N$_2$TiVW$_2$ (C222$_1$) | r2SCAN | D$_{calc}$ 11.88 g cm⁻³ | ⟨d$_{NN}$⟩ 2.076 Å | lattice parameter a 5.965 Å | length of lattice vector b 7.773 Å | lattice parameter c 5.965 Å
HfO$_6$SnSr$_2$ (P4/mmm) | PBE | D$_{calc}$ 6.703 g cm⁻³ | ⟨d$_{NN}$⟩ 2.224 Å | lattice parameter a 4.140 Å | lattice parameter c 8.217 Å | average nearest-neighbor distance at the 6-coordinate Sn site 2.058 Å